Calculated properties

r2SCAN+rVV10 predicts that Zr(NEtMe)4 adsorbed on dried amorphous SiO2, with strained, exposed Si and 1.4 free OH per nm² (intact molecule, surface coverage 0.69 nm^-2) (remark: this method missed its lab check; one small patch, and a learned potential made the glass; the surface is metastable, as it has a lower form; at best metastable, as a reacted form is lower in r2SCAN+rVV10) has an adsorption energy (negative if bound) of -2.84 eV.
RPBE-D3//r2SCAN+rVV10 predicts that acetic acid adsorbed on Si(111), with one Cl on each top Si atom (intact molecule, surface coverage 0.87 nm^-2) (remark: not checked against measurements) has an adsorption energy (negative if bound) of -0.21 eV.
RPBE-D3//r2SCAN+rVV10 gives adsorbed XeF2 on a bare monoclinic HfO2 (-111) surface (intact molecule, surface coverage 0.76 nm^-2) (remark: not checked against measurements; at best metastable, as a reacted form is lower in r2SCAN+rVV10) an adsorption energy (negative if bound) of -0.65 eV.
ωB97M-V//r2SCAN+rVV10 predicts that SiH2(NMe2)2 adsorbed on bare α-Al2O3(0001) (intact molecule, surface coverage 0.73 nm^-2) (remark: not checked against measurements; partly dissociated, with a bond stretched by over 18%; a bond of the surface opens) has an adsorption energy (negative if bound) of -3.28 eV.
HSE06-D3//r2SCAN+rVV10 predicts that WF6 adsorption on fluorinated β-Ga2O3(010) (2.9 F_t and 8.7 F_br per nm²) (intact molecule, surface coverage 0.73 nm^-2) (remark: not checked against measurements; the surface is metastable, as it has a lower form) has an adsorption energy (negative if bound) of -0.83 eV.
CCSD(T)-corrected RPA+rSE//r2SCAN+rVV10 gives the NH3/β-Si3N4(10-10) adsorption system with site densities of 4.5 per nm² for NH2 and 4.5 per nm² for NH (intact molecule, surface coverage 0.76 nm^-2) (remark: not checked against measurements) an adsorption energy (negative if bound) of -0.35 eV.
RPBE//rev-vdW-DF2 predicts that Mo(110) with adsorbed ZnI2 (remark: the same calculation in rev-vdW-DF2 missed its lab check; a bond is so stretched that an adsorbate may be little more than its pieces; some starts fell apart, so it may be short-lived) has an adsorption energy (negative if bound) of -2.29 eV and a formation energy (against Zn(s), HI(g) and H2(g)) of -3.87 eV.
r2SCAN+rVV10//rev-vdW-DF2 predicts that H2 adsorbed on Ru(0001) precovered with 2.5 (Cp) per nm² (1.59 nm² cell) (remark: the same calculation in rev-vdW-DF2 missed its lab check on clean surfaces; an adsorbed state may be short-lived) has an adsorption energy (negative if bound) of -0.59 eV.
RPBE//rev-vdW-DF2 predicts that NO adsorbate on the silicon-terminated (111) face of TiSi2 in the C54 structure (remark: the same calculation in rev-vdW-DF2 missed its lab check) has an adsorption energy (negative if bound) of -1.69 eV and a formation energy (against NH3(g), H2O(g) and H2(g)) of 2.41 eV.
rev-vdW-DF2//r2SCAN+rVV10 predicts that atomic N adsorbed on Si0.5Ge0.5(100)-(2×1), with one H on each dimer atom (0.82 adsorbates per nm²) (remark: not checked against measurements; one random arrangement of the alloy; at best metastable, as a reacted form is lower in r2SCAN+rVV10; a bond of the surface opens) has an adsorption energy (negative if bound) of -4.55 eV and an adsorption energy (against half a free N2 molecule) of 0.60 eV.